We ran r²SCAN on a (001)-oriented Ta6TiW5 surface (space group Immm) (13.6 Å slab) and found that its theoretical VBM–CBM gap is 0.00 eV.

We ran MACE-MPA-0 (machine-learned potential) on Ge2Pt3SiTi3 (space group Imm2) and found that its atomic volume is 17.7 Å³/atom.